Computed values

IrO$_{2}$ (P4$_{2}$/mnm, No. 136), rutile-type structure, in shear on (010) along [001], other stresses relaxed / DFT-r2SCAN (remark: run without spin, though a magnetic state lies lower at the highest stress) / strain normal to the shear plane at 1.4% shear strain: 0.0 % / strain normal to the shear plane at 3.5% shear strain: 0.0 % / strain normal to the shear plane at 7% shear strain: 0.2 % / strain normal to the shear plane at 10.5% shear strain: 0.5 % / strain normal to the shear plane at 14% shear strain: 0.8 % / strain normal to the shear plane at 17.5% shear strain: 1.2 %